Simulation summary

Crystal; Space group; System; Functional; Remark; Mean electron effective mass [m_e]; measured
Zr4HfSe10; C2/m; two-dimensional structure, 1-layer; r2SCAN+D3(BJ); doubtful; 0.41; -
GaIn3ScN5; Imm2; -; hybrid DFT (HSE06); -; 0.16; -
AlMnSi; Pnma; -; DFT (PBEsol); doubtful; 1.24; -
Ga2AlPAs2; Imm2; -; DFT (r2SCAN); doubtful; 0.36; -
ScSiSe3; R-3; two-dimensional structure, 1-layer; DFT (r2SCAN); -; 0.61; -
CrAlCa2F10; P-1; -; PBEsol+U; doubtful; 6.81; -
SrMg5O6; C2/m; -; DFT (r2SCAN); -; 0.35; -
GaInK2S4; Pc; -; DFT (r2SCAN); -; 0.38; -
Ta2BaSe2S4; Cm; -; DFT (PBEsol); doubtful; 1.09; -
MgBeSe2; Cm; -; OFR2; doubtful; 0.44; -
InBN2; I-42d; -; DFT (PBEsol); -; 0.33; -
4H-AgI; P63mc; -; r2SCAN+D3(BJ); -; 0.25; AgI (phase not stated): electron mass = 0.53 m_e (weighted average over directions)